Computed values

[r2SCAN meta-GGA] MnNiZn6 (Fm-3m) (remark: not the ground state): net moment = 0.33 μB per atom
[MACE-MPA-0 (machine-learned potential)] Cu4Hg2SnGeS8 (Amm2): volume = 21.2 Å³ per atom